Simulation summary

Task: estimate the optB86b-vdW result for neutral H in an interstitial position in ordered W0.5Mo0.5Se2 (P-3m1) (vs. pure elements, 36 atoms/cell) (remark: doubtful: it includes the strain energy of another functional's geometry).
Answer: formation energy E_f 1.16 eV

Task: estimate the PET-OMAD-S (machine-learned potential) result for a neutral Al-on-In antisite defect (site 1 of 3) in In3Al3P2Sb4 (P3m1) (vs. pure elements, 36 atoms/cell).
Answer: formation energy E_f -0.23 eV

Q: What does optB88-vdW give for a neutral Mo monovacancy (site 2 of 2) in molybdenum nitride MoN (P6_3/mmc) (supercell size: 32 atoms, chemical potential limit: Mo-rich) (remark: doubtful: it includes the strain energy of another functional's geometry)?
A: The formation energy E_f is -0.20 eV.

Q: What does MACE-MPA-0 (machine-learned potential) give for a neutral S-on-Sn antisite defect in copper mercury tin sulfide Cu2HgSnS4 (I-42m) (vs. pure elements, 32 atoms/cell)?
A: The formation energy E_f is 2.52 eV.

Q: What does PBEsol give for a neutral Pb monovacancy (6-fold site) in nickel lead sulfide Ni3Pb2S2 (R-3m) (vs. pure elements, 28 atoms/cell)?
A: The formation energy E_f is 1.69 eV.

Q: What does PET-MAD-S 1.6 (machine-learned potential) give for a neutral Al-on-Ga antisite (site 4 of 4) in Ga3AlSb4 (Cm) (32-atom cell, from the pure elements)?
A: The formation energy E_f is -0.05 eV.

Task: estimate the MACE-MPA-0 (machine-learned potential) result for a neutral Te vacancy in alpha-GeTe (R3m) (32-atom cell, Ge-rich).
Answer: formation energy E_f 1.73 eV

Task: estimate the PBEsol result for neutral Li in an interstitial position in CuAu-ordered In0.5Ga0.5Sb (P-4m2) (vs. pure elements, 32 atoms/cell).
Answer: formation energy E_f -0.56 eV

Task: estimate the r2SCAN result for a neutral Be-on-Si antisite in Be2YNbSi2 (P-3m1) (24-atom cell, from the pure elements).
Answer: formation energy E_f 1.08 eV

Q: What does PET-OMat-S (machine-learned potential) give for a neutral O monovacancy (site 2 of 3) in tantalum oxide Ta2O5 (Cmmm) (supercell size: 28 atoms, chemical potential limit: Ta-rich)?
A: The formation energy E_f is 1.90 eV.

Q: What does r2SCAN give for neutral F in an interstitial position in MgHgSeTe (R3m) (vs. pure elements, 28 atoms/cell) (remark: doubtful: it includes the strain energy of another functional's geometry)?
A: The formation energy E_f is -3.57 eV.

Q: What does PET-OMAD-S (machine-learned potential) give for a neutral Ge-on-C antisite defect in Si3CGe2 (Cm) (vs. pure elements, 30 atoms/cell)?
A: The formation energy E_f is -0.10 eV.